## MgPtAl5 [P4/mmm]
DFT (r2SCAN) results
length of lattice vector a: 4.222 Å
unit-cell parameter c: 6.771 Å